Calculated properties

r2SCAN+U+rVV10 run on CsCr(NH3)6(ClO4)2Cl2 [R-3] finished: depth of the other spin channel's band edge below the valence band maximum = 0.19 eV, absolute difference between majority- and minority-spin CBM energies = 0.28 eV
r2SCAN+U run on Cs2PuCl4F2 [C2/m] finished: depth of the other spin channel's band edge below the valence band maximum = 0.48 eV, absolute difference between majority- and minority-spin CBM energies = 1.26 eV
r2SCAN+U run on Cs3Rb2PuF9 [#164] finished: depth of the other spin channel's band edge below the valence band maximum = 0.39 eV, absolute difference between majority- and minority-spin CBM energies = 0.97 eV
r2SCAN+rVV10 run on C32H32CuN2O10 [P-1] finished: depth of the other spin channel's band edge below the valence band maximum = 0.57 eV, absolute difference between majority- and minority-spin CBM energies = 0.03 eV
r2SCAN+U run on CaCuGe2O6 [#15] finished: depth of the other spin channel's band edge below the valence band maximum = 0.27 eV, absolute difference between majority- and minority-spin CBM energies = 1.50 eV
r2SCAN+rVV10 run on C28H16Cu2F8N2O10 [#2] finished: depth of the other spin channel's band edge below the valence band maximum = 0.26 eV, absolute difference between majority- and minority-spin CBM energies = 1.47 eV
r2SCAN+U run on TlPb2PuBr8 [#10] finished: depth of the other spin channel's band edge below the valence band maximum = 0.22 eV, absolute difference between majority- and minority-spin CBM energies = 1.11 eV
r2SCAN+U run on VOF2 [P1] finished: depth of the other spin channel's band edge below the valence band maximum = 1.74 eV, absolute difference between majority- and minority-spin CBM energies = 0.35 eV
r2SCAN+U run on MgCrF5 [#19] finished: depth of the other spin channel's band edge below the valence band maximum = 1.97 eV, absolute difference between majority- and minority-spin CBM energies = 1.20 eV
r2SCAN run on NaGd(SO4)2 [P21/m] finished: depth of the other spin channel's band edge below the valence band maximum = 0.01 eV, absolute difference between majority- and minority-spin CBM energies = 1.52 eV
r2SCAN+rVV10 run on Gd(OH)2Cl [#62] finished: depth of the other spin channel's band edge below the valence band maximum = 0.01 eV, absolute difference between majority- and minority-spin CBM energies = 0.04 eV
r2SCAN+U run on SnV3O8 [#8] finished: depth of the other spin channel's band edge below the valence band maximum = 1.97 eV, absolute difference between majority- and minority-spin CBM energies = 1.21 eV
r2SCAN+U+rVV10 run on KTl2TiBr6 [#2] finished: depth of the other spin channel's band edge below the valence band maximum = 0.95 eV, absolute difference between majority- and minority-spin CBM energies = 0.65 eV
r2SCAN+rVV10 run on Rb3CePr2Se6 [C2/m] finished: depth of the other spin channel's band edge below the valence band maximum = 1.43 eV, absolute difference between majority- and minority-spin CBM energies = 0.04 eV
r2SCAN+U run on TlPb2NpBr8 [#10] finished: depth of the other spin channel's band edge below the valence band maximum = 0.55 eV, absolute difference between majority- and minority-spin CBM energies = 0.06 eV
r2SCAN+rVV10 run on Ce3Au3Sb4 [#220] finished: depth of the other spin channel's band edge below the valence band maximum = 0.04 eV, absolute difference between majority- and minority-spin CBM energies = 0.06 eV
r2SCAN run on FrAmNb2O7 [#26] finished: depth of the other spin channel's band edge below the valence band maximum = 2.00 eV, absolute difference between majority- and minority-spin CBM energies = 0.51 eV
r2SCAN+U+rVV10 run on alpha-VTeO4 finished: depth of the other spin channel's band edge below the valence band maximum = 1.64 eV, absolute difference between majority- and minority-spin CBM energies = 0.31 eV
r2SCAN run on GdMoB4 [Pbam] finished: depth of the other spin channel's band edge below the valence band maximum = 0.33 eV, absolute difference between majority- and minority-spin CBM energies = 0.01 eV
r2SCAN run on BaCuTiSe3 [#63] finished: depth of the other spin channel's band edge below the valence band maximum = 0.27 eV, absolute difference between majority- and minority-spin CBM energies = 0.52 eV
r2SCAN run on Ba2CePaO6 [#225] finished: depth of the other spin channel's band edge below the valence band maximum = 3.65 eV, absolute difference between majority- and minority-spin CBM energies = 0.06 eV
r2SCAN run on TiVCoAl [#216] finished: depth of the other spin channel's band edge below the valence band maximum = 0.39 eV, absolute difference between majority- and minority-spin CBM energies = 0.03 eV
r2SCAN+rVV10 run on Rb2GdCl5 [Pnma] finished: depth of the other spin channel's band edge below the valence band maximum = 0.02 eV, absolute difference between majority- and minority-spin CBM energies = 1.19 eV
r2SCAN+U run on CsPu(AsO4)2 [#147] finished: depth of the other spin channel's band edge below the valence band maximum = 0.16 eV, absolute difference between majority- and minority-spin CBM energies = 0.49 eV